DFT results

Q: What does r²SCAN on HSE06 geometries give for the V_Si defect in 3C-silicon carbide (3C polytype, charge +1, spin 1/2, about C2v symmetry, nucleus: C with 3 Si at 1.84 to 1.85 Å, with the most spin, mean of 2 alike) (remark: a lower, rearranged state exists; the state is in doubt; may be spin-contaminated; in a test radical the isotropic part was over 25% off the all-electron value)?
A: The A_iso(¹³C) is 149 MHz and the axial component b of the carbon-13 hyperfine tensor (A∥ = a + 2b) is 57.8 MHz.

Q: What does ωB97X-D3(BJ) give for gaseous TiFCl3⁺ (doublet, cation of: trichlorofluorotitanium)?
A: The Hirshfeld charge on Ti is 0.71 e, the Hirshfeld charge on F is -0.12 e, the least positive Hirshfeld charge at a single Cl center is 0.06 e, the most positive stockholder (Hirshfeld) charge of any Cl atom is 0.18 e, the Hirshfeld spin density on Ti is -0.02 and the Hirshfeld spin density on F is 0.00.